Relaxed structures from a DFT study of Ge on Al's site at the threading edge (a-type) dislocation in AlN (P63mc)

They can include metastable forms and reference structures, such as a clean host or a free molecule. Learned potentials proposed many of the starting structures, and made any amorphous part.

The defect in the dipole's cell (Al339GeN340, charge -1), relaxed in r2SCAN:
680
Lattice="26.4386 0 -0.0002 1.6211 26.9622 -0.0001 0 0 9.9566" pbc="T T T"
Al 22.227 16.161 0.007
Al 21.071 19.152 0.016
Al 19.831 22.112 0.038
Al 18.716 24.71 0.001
N 8.995 9.065 1.822
N 23.62 18.929 1.794
N 19.932 21.994 1.811
N 22.158 0.138 1.899
N 18.889 0.192 1.9
N 25.463 0.245 1.895
N 2.351 0.421 1.895
N 15.557 0.395 1.901
N 5.67 0.598 1.897
N 12.239 0.591 1.899
N 8.956 0.68 1.899
N 20.549 2.819 1.896
N 23.78 2.821 1.895
N 0.614 2.925 1.896
N 17.303 2.912 1.899
N 3.931 3.098 1.897
N 13.995 3.1 1.901
N 7.291 3.309 1.901
N 10.64 3.317 1.903
N 18.996 5.526 1.895
N 22.172 5.477 1.892
N 25.357 5.511 1.893
N 2.144 5.634 1.898
N 15.79 5.655 1.9
N 5.439 5.851 1.906
N 12.503 5.881 1.909
N 8.978 6.256 1.934
N 20.659 8.193 1.885
N 23.721 8.176 1.885
N 17.62 8.302 1.886
N 26.776 8.259 1.885
N 3.342 8.444 1.881
N 14.638 8.492 1.883
N 6.224 8.734 1.858
N 11.771 8.773 1.858
N 22.201 10.881 1.876
N 25.189 10.92 1.877
N 19.224 10.974 1.877
N 1.7 11.097 1.878
N 16.293 11.175 1.88
N 4.604 11.353 1.874
N 13.389 11.401 1.873
N 7.496 11.614 1.859
N 10.491 11.63 1.859
N 20.738 13.624 1.867
N 23.692 13.574 1.868
N 26.615 13.746 1.872
N 17.838 13.866 1.876
N 3.077 14.004 1.877
N 14.919 14.068 1.876
N 6.001 14.226 1.872
N 8.994 14.309 1.87
N 11.989 14.253 1.872
N 22.231 16.208 1.853
N 25.118 16.365 1.861
N 19.38 16.549 1.864
N 1.555 16.66 1.875
N 16.45 16.746 1.875
N 4.491 16.867 1.876
N 13.499 16.907 1.876
N 7.483 16.978 1.876
N 10.501 16.99 1.876
N 21.039 19.205 1.861
N 26.388 19.303 1.872
N 18.066 19.404 1.866
N 2.896 19.501 1.876
N 5.919 19.626 1.88
N 15.078 19.558 1.877
N 8.979 19.679 1.881
N 12.042 19.655 1.881
N 24.12 21.785 1.853
N 27.416 22.042 1.878
N 4.19 22.211 1.885
N 16.822 22.156 1.874
N 7.371 22.314 1.887
N 10.531 22.34 1.887
N 13.679 22.285 1.885
N 22.131 24.39 1.909
N 25.507 24.511 1.895
N 2.411 24.717 1.891
N 18.716 24.67 1.907
N 5.698 24.883 1.892
N 15.415 24.855 1.893
N 8.945 24.978 1.893
N 12.171 24.969 1.894
Al 22.158 1.946 2.474
Al 18.912 1.997 2.476
Al 25.433 2.041 2.474
Al 2.304 2.21 2.475
Al 15.614 2.183 2.479
Al 5.641 2.397 2.476
Al 12.287 2.391 2.478
Al 8.967 2.49 2.477
Al 20.572 4.616 2.478
Al 23.768 4.617 2.478
Al 0.555 4.715 2.479
Al 17.368 4.708 2.479
Al 3.829 4.882 2.482
Al 14.107 4.887 2.483
Al 7.186 5.094 2.503
Al 10.749 5.107 2.501
Al 19.104 7.322 2.482
Al 22.184 7.271 2.481
Al 25.274 7.305 2.482
Al 1.908 7.423 2.484
Al 16.056 7.448 2.484
Al 4.913 7.615 2.486
Al 13.074 7.644 2.486
Al 7.75 7.922 2.49
Al 10.26 7.95 2.495
Al 20.686 9.984 2.48
Al 23.705 9.965 2.48
Al 17.698 10.101 2.481
Al 26.714 10.051 2.481
Al 3.235 10.24 2.48
Al 14.762 10.295 2.479
Al 6.138 10.51 2.476
Al 11.865 10.547 2.476
Al 8.999 10.763 2.474
Al 22.2 12.66 2.477
Al 25.195 12.7 2.479
Al 19.224 12.764 2.477
Al 1.698 12.889 2.478
Al 16.316 12.981 2.476
Al 4.605 13.142 2.477
Al 13.402 13.191 2.477
Al 7.518 13.365 2.479
Al 10.481 13.38 2.479
Al 23.71 15.334 2.477
Al 20.711 15.397 2.475
Al 26.631 15.53 2.475
Al 17.855 15.678 2.475
Al 3.083 15.799 2.477
Al 14.932 15.866 2.476
Al 6.015 16.001 2.479
Al 11.984 16.029 2.478
Al 8.997 16.08 2.479
Al 22.221 17.942 2.468
Al 25.084 18.136 2.47
Al 19.485 18.384 2.481
Al 1.483 18.458 2.475
Al 16.537 18.548 2.479
Al 4.44 18.653 2.476
Al 13.541 18.696 2.476
Al 7.463 18.759 2.477
Al 10.508 18.772 2.477
Al 22.824 20.488 2.48
Al 25.886 21.052 2.458
Al 18.383 21.186 2.472
Al 2.638 21.277 2.463
Al 15.227 21.347 2.473
Al 5.81 21.409 2.47
Al 12.096 21.442 2.473
Al 8.96 21.464 2.473
Al 20.344 23.641 2.49
Al 23.859 23.575 2.463
Al 27.233 23.818 2.464
Al 17.02 23.927 2.471
Al 4.093 23.994 2.469
Al 7.342 24.102 2.472
Al 10.558 24.129 2.473
Al 13.771 24.072 2.472
Al 22.131 26.226 2.473
Al 25.45 26.315 2.468
Al 18.802 26.438 2.485
Al 2.345 26.503 2.471
Al 15.483 26.642 2.474
Al 5.664 26.674 2.472
Al 8.948 26.775 2.473
Al 12.204 26.766 2.474
N 7.716 7.839 4.344
N 10.289 7.854 4.346
N 9 10.733 4.331
N 22.158 17.946 4.329
N 25.086 18.104 4.343
N 23.025 20.555 4.309
N 18.909 2.02 4.388
N 22.161 1.97 4.386
N 25.438 2.071 4.384
N 2.308 2.243 4.385
N 15.613 2.208 4.39
N 5.646 2.427 4.391
N 12.28 2.421 4.393
N 8.966 2.515 4.392
N 20.574 4.629 4.382
N 23.77 4.633 4.381
N 0.553 4.736 4.382
N 17.371 4.722 4.385
N 3.826 4.907 4.387
N 14.111 4.907 4.39
N 7.204 5.131 4.394
N 10.733 5.139 4.397
N 19.109 7.318 4.374
N 22.185 7.272 4.374
N 25.271 7.306 4.373
N 1.895 7.419 4.371
N 16.071 7.436 4.373
N 4.883 7.593 4.365
N 13.105 7.616 4.366
N 20.685 9.971 4.368
N 23.708 9.957 4.368
N 26.719 10.04 4.368
N 17.692 10.08 4.369
N 3.242 10.221 4.368
N 14.757 10.27 4.369
N 6.142 10.483 4.357
N 11.861 10.515 4.357
N 22.199 12.643 4.361
N 19.211 12.735 4.363
N 25.202 12.687 4.363
N 1.713 12.868 4.366
N 16.298 12.948 4.367
N 4.62 13.12 4.365
N 13.387 13.165 4.364
N 7.526 13.344 4.354
N 10.474 13.359 4.354
N 23.701 15.323 4.352
N 20.699 15.358 4.352
N 26.642 15.506 4.36
N 17.829 15.626 4.366
N 3.095 15.777 4.366
N 14.914 15.84 4.366
N 6.023 15.984 4.364
N 11.972 16.011 4.364
N 8.995 16.066 4.363
N 19.415 18.276 4.35
N 1.485 18.436 4.364
N 16.507 18.523 4.369
N 4.442 18.641 4.369
N 13.525 18.683 4.37
N 7.461 18.753 4.37
N 10.501 18.765 4.37
N 25.951 21.073 4.38
N 18.241 21.192 4.357
N 2.653 21.283 4.378
N 5.811 21.416 4.377
N 12.082 21.447 4.377
N 15.188 21.351 4.378
N 8.955 21.47 4.377
N 23.886 23.613 4.391
N 20.368 23.66 4.401
N 27.245 23.853 4.383
N 4.098 24.019 4.382
N 17.005 23.965 4.386
N 7.343 24.121 4.382
N 10.554 24.146 4.382
N 13.762 24.094 4.383
N 22.134 26.252 4.393
N 25.459 26.353 4.385
N 2.353 26.54 4.383
N 18.805 26.455 4.394
N 5.669 26.704 4.385
N 15.475 26.676 4.388
N 8.949 26.8 4.386
N 12.199 26.791 4.387
Al 5.428 5.86 4.942
Al 12.522 5.883 4.942
Al 8.99 6.31 4.863
Al 8.997 9.006 4.944
Al 22.2 16.236 4.919
Al 23.558 18.939 4.928
Al 18.086 19.408 4.945
Al 20.939 19.376 4.882
Al 18.883 0.2 4.961
Al 22.153 0.152 4.958
Al 25.463 0.272 4.96
Al 15.566 0.4 4.964
Al 2.353 0.451 4.962
Al 5.673 0.622 4.962
Al 12.243 0.609 4.963
Al 8.959 0.697 4.962
Al 20.546 2.829 4.963
Al 23.779 2.837 4.961
Al 0.614 2.949 4.961
Al 17.303 2.924 4.962
Al 3.931 3.124 4.96
Al 14.001 3.115 4.961
Al 7.293 3.336 4.955
Al 10.643 3.338 4.955
Al 19 5.53 4.963
Al 22.172 5.483 4.963
Al 25.353 5.521 4.962
Al 2.135 5.646 4.958
Al 15.803 5.659 4.959
Al 20.658 8.188 4.967
Al 23.719 8.174 4.966
Al 17.623 8.291 4.967
Al 26.773 8.255 4.967
Al 3.337 8.431 4.967
Al 14.646 8.473 4.967
Al 6.228 8.701 4.958
Al 11.768 8.734 4.958
Al 22.199 10.871 4.968
Al 25.193 10.912 4.968
Al 19.216 10.959 4.967
Al 1.71 11.081 4.968
Al 16.283 11.153 4.966
Al 4.617 11.332 4.965
Al 13.38 11.378 4.965
Al 7.51 11.586 4.963
Al 10.483 11.601 4.963
Al 20.725 13.608 4.964
Al 23.689 13.569 4.964
Al 26.626 13.731 4.967
Al 17.821 13.841 4.963
Al 3.093 13.984 4.965
Al 14.908 14.049 4.964
Al 6.016 14.206 4.966
Al 11.98 14.235 4.966
Al 8.997 14.295 4.965
Al 25.116 16.357 4.962
Al 19.358 16.53 4.955
Al 1.56 16.644 4.963
Al 16.446 16.734 4.96
Al 4.498 16.852 4.967
Al 13.495 16.895 4.966
Al 7.487 16.968 4.967
Al 10.5 16.981 4.967
Al 26.36 19.294 4.952
Al 2.884 19.494 4.967
Al 5.915 19.623 4.968
Al 15.081 19.556 4.965
Al 8.979 19.678 4.968
Al 12.043 19.653 4.968
Al 20.025 21.75 5.02
Al 24.185 21.79 4.952
Al 27.435 22.063 4.965
Al 4.192 22.225 4.965
Al 16.814 22.168 4.969
Al 7.372 22.324 4.966
Al 10.532 22.348 4.966
Al 13.677 22.293 4.967
Al 22.106 24.389 4.955
Al 25.505 24.543 4.956
Al 18.75 24.622 4.962
Al 2.41 24.748 4.962
Al 5.7 24.906 4.963
Al 15.425 24.871 4.964
Al 8.948 24.995 4.964
Al 12.176 24.984 4.964
N 6.224 8.734 6.837
N 11.771 8.773 6.836
N 8.995 9.065 6.801
N 7.496 11.614 6.838
N 10.491 11.63 6.837
N 20.741 13.623 6.844
N 23.689 13.572 6.841
N 8.994 14.309 6.848
N 22.231 16.194 6.809
N 25.111 16.367 6.84
N 23.609 18.941 6.829
N 26.38 19.308 6.838
N 18.073 19.412 6.842
N 22.16 0.14 6.876
N 18.89 0.194 6.88
N 25.463 0.244 6.875
N 2.351 0.421 6.874
N 15.556 0.395 6.877
N 5.669 0.598 6.876
N 12.239 0.591 6.878
N 8.956 0.68 6.878
N 20.549 2.82 6.874
N 23.78 2.821 6.873
N 0.614 2.925 6.874
N 17.303 2.912 6.877
N 3.931 3.098 6.876
N 13.995 3.1 6.878
N 7.291 3.309 6.879
N 10.64 3.317 6.881
N 18.996 5.526 6.873
N 22.173 5.477 6.87
N 25.357 5.511 6.872
N 2.144 5.634 6.876
N 15.79 5.655 6.879
N 5.439 5.851 6.884
N 12.503 5.881 6.887
N 8.978 6.256 6.912
N 20.659 8.192 6.863
N 23.721 8.176 6.863
N 17.62 8.302 6.864
N 26.776 8.259 6.863
N 3.341 8.445 6.86
N 14.639 8.492 6.861
N 22.201 10.88 6.854
N 25.188 10.92 6.854
N 19.225 10.973 6.856
N 1.699 11.098 6.857
N 16.293 11.175 6.859
N 4.603 11.354 6.852
N 13.39 11.401 6.851
N 26.612 13.748 6.852
N 17.841 13.866 6.858
N 3.075 14.005 6.855
N 14.921 14.069 6.854
N 6 14.226 6.85
N 11.99 14.253 6.85
N 19.386 16.553 6.859
N 1.551 16.663 6.853
N 16.451 16.748 6.851
N 4.49 16.868 6.854
N 13.5 16.908 6.854
N 7.483 16.978 6.855
N 10.5 16.99 6.855
N 21.055 19.201 6.885
N 2.894 19.504 6.853
N 5.918 19.626 6.858
N 15.078 19.561 6.857
N 8.979 19.679 6.86
N 12.042 19.656 6.86
N 24.094 21.768 6.885
N 19.999 21.969 6.905
N 27.411 22.041 6.873
N 4.189 22.211 6.867
N 16.829 22.157 6.872
N 7.37 22.314 6.867
N 10.53 22.34 6.867
N 13.679 22.286 6.868
N 22.131 24.399 6.882
N 25.504 24.51 6.876
N 2.41 24.717 6.871
N 18.718 24.667 6.871
N 5.698 24.883 6.871
N 15.417 24.855 6.874
N 8.945 24.978 6.872
N 12.171 24.97 6.873
Al 17.852 15.68 7.449
Ge 22.222 17.913 7.427
Al 25.105 18.132 7.445
Al 19.479 18.388 7.437
Al 1.48 18.463 7.448
Al 16.541 18.552 7.441
Al 22.639 20.527 7.396
Al 25.866 21.048 7.435
Al 18.406 21.198 7.416
Al 2.635 21.276 7.446
Al 15.23 21.348 7.445
Al 23.845 23.582 7.433
Al 20.337 23.669 7.418
Al 27.23 23.819 7.444
Al 17.029 23.933 7.44
Al 4.092 23.994 7.448
Al 13.772 24.073 7.45
Al 22.133 26.231 7.444
Al 25.448 26.315 7.447
Al 18.8 26.44 7.443
Al 22.159 1.948 7.451
Al 18.912 1.999 7.453
Al 25.432 2.041 7.453
Al 2.304 2.209 7.454
Al 15.613 2.184 7.454
Al 5.641 2.397 7.455
Al 12.287 2.391 7.456
Al 8.967 2.49 7.455
Al 20.573 4.616 7.456
Al 23.769 4.618 7.455
Al 0.555 4.715 7.457
Al 17.368 4.708 7.457
Al 3.829 4.882 7.46
Al 14.107 4.888 7.461
Al 7.185 5.094 7.481
Al 10.749 5.108 7.479
Al 19.104 7.321 7.46
Al 22.184 7.271 7.459
Al 25.274 7.305 7.46
Al 1.908 7.423 7.463
Al 16.056 7.448 7.463
Al 4.913 7.615 7.465
Al 13.074 7.645 7.465
Al 7.75 7.922 7.468
Al 10.26 7.95 7.474
Al 20.686 9.982 7.458
Al 23.705 9.964 7.458
Al 17.699 10.1 7.459
Al 26.714 10.051 7.459
Al 3.235 10.241 7.458
Al 14.762 10.296 7.457
Al 6.137 10.511 7.454
Al 11.865 10.547 7.454
Al 8.999 10.763 7.453
Al 22.201 12.655 7.456
Al 25.195 12.697 7.455
Al 19.225 12.761 7.455
Al 1.697 12.89 7.456
Al 16.317 12.982 7.455
Al 4.604 13.143 7.455
Al 13.402 13.191 7.454
Al 7.517 13.366 7.457
Al 10.482 13.381 7.457
Al 23.726 15.317 7.457
Al 20.698 15.381 7.456
Al 26.632 15.531 7.453
Al 3.081 15.8 7.454
Al 14.933 15.868 7.452
Al 6.014 16.001 7.457
Al 11.984 16.029 7.456
Al 8.997 16.08 7.457
Al 4.438 18.654 7.454
Al 13.542 18.696 7.453
Al 7.462 18.759 7.455
Al 10.508 18.772 7.455
Al 5.809 21.409 7.45
Al 12.096 21.442 7.452
Al 8.96 21.464 7.452
Al 7.342 24.102 7.451
Al 10.558 24.13 7.451
Al 2.345 26.503 7.45
Al 15.484 26.643 7.451
Al 5.664 26.674 7.451
Al 8.948 26.775 7.452
Al 12.204 26.766 7.452
N 1.896 7.418 9.349
N 4.883 7.593 9.343
N 13.106 7.618 9.344
N 7.716 7.839 9.322
N 10.289 7.854 9.324
N 20.684 9.972 9.346
N 23.708 9.956 9.346
N 26.721 10.038 9.346
N 17.693 10.082 9.347
N 3.242 10.222 9.346
N 14.758 10.273 9.347
N 6.142 10.483 9.335
N 11.861 10.516 9.335
N 9 10.733 9.31
N 22.201 12.642 9.34
N 19.212 12.738 9.34
N 25.208 12.68 9.339
N 1.714 12.869 9.344
N 16.303 12.956 9.346
N 4.62 13.12 9.343
N 13.388 13.166 9.342
N 7.527 13.345 9.333
N 10.474 13.359 9.332
N 23.719 15.301 9.326
N 20.709 15.36 9.328
N 26.643 15.51 9.336
N 17.846 15.651 9.34
N 3.095 15.777 9.343
N 14.921 15.843 9.344
N 6.024 15.985 9.342
N 11.974 16.012 9.342
N 8.996 16.067 9.341
N 22.238 17.849 9.286
N 25.087 18.111 9.306
N 1.478 18.438 9.34
N 19.497 18.353 9.334
N 16.538 18.526 9.341
N 4.439 18.642 9.347
N 13.536 18.683 9.348
N 7.461 18.753 9.348
N 10.505 18.766 9.348
N 22.661 20.533 9.329
N 18.353 21.173 9.335
N 18.91 2.03 9.365
N 22.163 1.974 9.364
N 25.437 2.069 9.362
N 2.307 2.24 9.364
N 15.609 2.219 9.366
N 5.645 2.426 9.369
N 12.28 2.421 9.371
N 8.966 2.515 9.37
N 20.575 4.632 9.36
N 23.771 4.635 9.36
N 0.553 4.735 9.361
N 17.37 4.726 9.363
N 3.826 4.905 9.365
N 14.11 4.91 9.368
N 7.204 5.13 9.373
N 10.732 5.14 9.375
N 19.109 7.319 9.352
N 22.185 7.273 9.352
N 25.271 7.306 9.352
N 16.07 7.438 9.351
N 25.848 21.043 9.358
N 2.626 21.279 9.358
N 15.222 21.344 9.352
N 5.804 21.415 9.356
N 12.093 21.445 9.356
N 8.957 21.47 9.356
N 23.843 23.61 9.361
N 20.351 23.775 9.351
N 27.226 23.842 9.36
N 4.092 24.015 9.36
N 17.024 23.963 9.363
N 7.342 24.12 9.36
N 10.556 24.145 9.36
N 13.769 24.09 9.361
N 22.135 26.272 9.37
N 25.452 26.346 9.364
N 2.348 26.534 9.362
N 18.795 26.494 9.362
N 5.668 26.702 9.364
N 15.477 26.676 9.366
N 8.949 26.798 9.364
N 12.2 26.789 9.365
Al 8.99 6.31 9.841
Al 18.884 0.217 9.939
Al 22.155 0.161 9.938
Al 25.46 0.269 9.938
Al 2.351 0.448 9.94
Al 15.557 0.42 9.944
Al 5.672 0.62 9.94
Al 12.243 0.609 9.941
Al 8.959 0.696 9.94
Al 20.548 2.834 9.941
Al 23.78 2.839 9.94
Al 0.613 2.947 9.94
Al 17.302 2.93 9.94
Al 3.93 3.123 9.939
Al 13.998 3.121 9.94
Al 7.293 3.335 9.933
Al 10.643 3.338 9.934
Al 19 5.532 9.941
Al 22.172 5.484 9.942
Al 25.354 5.521 9.94
Al 2.135 5.645 9.937
Al 15.802 5.661 9.937
Al 5.428 5.859 9.92
Al 12.521 5.886 9.92
Al 20.658 8.188 9.945
Al 23.72 8.174 9.945
Al 17.623 8.293 9.945
Al 26.774 8.254 9.945
Al 3.337 8.431 9.945
Al 14.646 8.476 9.945
Al 6.228 8.701 9.936
Al 11.768 8.736 9.937
Al 8.997 9.006 9.922
Al 22.199 10.87 9.948
Al 25.195 10.908 9.948
Al 19.216 10.96 9.946
Al 1.71 11.081 9.946
Al 16.285 11.157 9.944
Al 4.617 11.332 9.943
Al 13.38 11.379 9.943
Al 7.51 11.586 9.941
Al 10.483 11.602 9.942
Al 20.724 13.604 9.948
Al 26.627 13.732 9.945
Al 17.826 13.851 9.941
Al 3.094 13.984 9.944
Al 14.909 14.051 9.944
Al 6.017 14.207 9.945
Al 11.98 14.235 9.945
Al 8.997 14.295 9.943
Al 25.117 16.357 9.945
Al 19.377 16.54 9.937
Al 1.561 16.643 9.942
Al 16.449 16.734 9.943
Al 4.498 16.852 9.946
Al 13.497 16.894 9.945
Al 7.488 16.968 9.946
Al 10.501 16.981 9.946
Al 23.581 18.945 9.911
Al 26.356 19.283 9.948
Al 2.879 19.491 9.947
Al 15.094 19.549 9.946
Al 5.913 19.623 9.947
Al 8.98 19.677 9.946
Al 12.049 19.651 9.946
Al 24.054 21.781 9.907
Al 27.386 22.049 9.934
Al 4.179 22.222 9.942
Al 16.836 22.163 9.945
Al 7.37 22.323 9.944
Al 10.537 22.346 9.944
Al 13.693 22.289 9.944
Al 22.113 24.432 9.942
Al 25.49 24.532 9.936
Al 2.401 24.739 9.94
Al 5.697 24.903 9.942
Al 15.427 24.87 9.944
Al 8.949 24.993 9.942
Al 12.179 24.981 9.942
Al 23.698 13.552 9.95
Al 18.094 19.396 9.951
